{"compound": "α-cristobalite SiO2(101) at a hydroxyl coverage of 4.9 nm⁻² (one OH per silanol Si)", "system": "reaction Al-O-H* + AlMe3 → Al-O-AlMe2* + CH4 (next cycle's ligand exchange; following O-H* + AlMe3 → O-AlMe2* + CH4 and then O-AlMe2* + H2O → O-AlMe(OH)* + CH4 and then O-AlMe(OH)* + H2O → O-Al(OH)2* + CH4; the grafted Al is bonded to one O and one OH of the surface), simulation box cross-sectional area: 1.63 nm2", "method": "transition-state theory on rev-vdW-DF2//r²SCAN+rVV10", "remark": "r2SCAN+rVV10 missed its lab check on barriers; a barrierless path may exist; the reference surface relaxed to a lower form; the starting fragment isn't quite the equation's", "log10 of the rate constant of crossing the barrier in s⁻¹ (from the adsorbed state, 100 °C)": 10.2, "log10 of the rate constant of crossing the barrier in s⁻¹ (from the adsorbed state, 200 °C)": 10.9, "log10 of the rate constant of crossing the barrier in s⁻¹ (from the adsorbed state, 300 °C)": 11.3, "log10 of the rate constant of crossing the barrier in s⁻¹ (from the adsorbed state, 400 °C)": 11.7}
{"compound": "monoclinic hafnium dioxide", "space_group": "P2_1/c, no. 14", "system": "substitutional Au impurity at the Hf site, defect charge -3, off-center Au resembling an interstitial next to a vacancy, scattering by free carriers excluded, 1e20 defects per cm³", "method": "PBEsol (partly with r²SCAN force constants) + T-matrix and Boltzmann transport", "remark": "the same calculation in r2SCAN missed its lab check on dopants that give free carriers; the defect's scattering is probably a little low; the host's anharmonic force constants fit less well than usual", "mean phonon-defect scattering rate from the force-constant change alone (1.5 THz) [ns⁻¹]": 140, "mean phonon-defect scattering rate from the force-constant change alone (2 THz) [ns⁻¹]": 140, "mean phonon-defect scattering rate from the force-constant change alone (3 THz) [ns⁻¹]": 120, "mean phonon-defect scattering rate from the force-constant change alone (4 THz) [ns⁻¹]": 110, "mean phonon-defect scattering rate from the force-constant change alone (6 THz) [ns⁻¹]": 140, "mean phonon-defect scattering rate from the force-constant change alone (8 THz) [ns⁻¹]": 160}